Simulation summary

| Crystal | Space group | Case | Method | Remark | Result |
|---|---|---|---|---|---|
| reaction Ru(EtCp)(dmpd)* → Ru(CH3C(CH)CHC(CH2)CH3)(EtCp)* + H* on Ru(0001) precovered with 5.0 O per nm² | - | 1.59 nm² cell, dmpd: 2,4-dimethylpentadienyl | optB88-vdW//rev-vdW-DF2 | the same calculation in rev-vdW-DF2 missed its lab check on clean surfaces' barriers; any barrier to entering the layer is left out | transition-state energy relative to the gas-phase reactant -0.90 eV |
| cubic molybdenum | Im-3m | ledge along [1-10] on the (110)-oriented surface, unreconstructed, monatomic step, from vicinal (3 3 -2), terrace width 4.7 Å | DFT (PBEsol) | - | relaxation-induced lowering of the step energy E_step per repeat unit along the edge 401 meV; number of missing neighbors within 3.25 Å per step period, in excess of those of the terraces 4; periodicity L along the step direction 4.42 angstrom; step height 2.21 angstrom |
| low-density non-crystalline InGaZnO4 (mass density 5.24 g/cm³) | - | Zn atom (bonded to 4 O at 1.94 to 2.14 Å), melt-quench model no. 8, without defects | r2SCAN meta-GGA | such values missed their lab check; a learned potential made the glass | ⁶⁷Zn quadrupole coupling constant (C_Q) 29.4 MHz; ηQ 0.53 |
| the reaction HCHO* → HCO* + H* on Al/Ir-terminated IrAl(110) | - | - | harmonic transition-state theory on r²SCAN+rVV10//rev-vdW-DF2 | the same calculation in rev-vdW-DF2 missed its lab check on barriers | log10 of the forward rate constant in s⁻¹ at 200 °C 6.9; log10 of the forward rate constant in s⁻¹ at 300 °C 8.0; log10 of the forward rate constant in s⁻¹ at 400 °C 8.8; log10 of the reverse rate constant in s⁻¹ at 300 °C, per site at unit coverages 1.0; log10 of the reaction probability per incident gas molecule at 300 °C 0.0 |
| gaseous Ru(dmpd) | - | name: (2,4-dimethylpentadienyl)ruthenium | PBE0-D3(BJ)//ωB97X-D3(BJ) | not checked against measurements | IE_v 5.71 eV; adiabatic ionisation energy 5.55 eV; VEA 0.43 eV; EA_adiab 0.57 eV; anion vertical electron detachment energy (VEDE) 0.63 eV |
| diamond-cubic Ge | Fd-3m | Hf on Ge's site, neutral, Hf relaxed off the site, like an interstitial beside a vacancy | HSE06 hybrid DFT | rough, as its electronic state depends on the k-points | hafnium–germanium separation for the 10th closest Ge in the combined coordination environment of Hf and its unrelaxed site 4.24 angstrom; radial force constant for the 10th shortest Hf–Ge contact (counting Ge atoms neighbouring Hf or its unrelaxed site) 0.3 eV/Å² |
| cubic AlMo3 | Pm-3n | substitutional Si impurity at the Al site | r2SCAN meta-GGA | - | relaxation volume in a 216-site supercell -2.4 Å3; separation between the defect atom and its nearest Mo neighbour 2.75 angstrom; Q_Bader(Si), defect atom -0.65 e |
| transition state in the aqueous cleavage of the Si-N bond of SiH(OH)2-NHSiH3 (a cluster model of silicon nitride) by water | - | 3 further explicit waters, in pure water, direct path with no adduct; at this point: Si-O forms, Si-N breaks and 3 H transfers | B3LYP-D4/C-PCM | - | Si-N bond distance (bond to the leaving group) 2.646 angstrom; magnitude of the unstable-mode frequency 87 1/cm; r(Si–O, forming) 1.820 angstrom; attack angle relative to the bond to the leaving group 172 deg |